Compound & Symmetry & Functional & Calculated electronic band gap [eV] \\
\hline
Mg2SCl2 & R-3m & HSE06 & 5.17 \\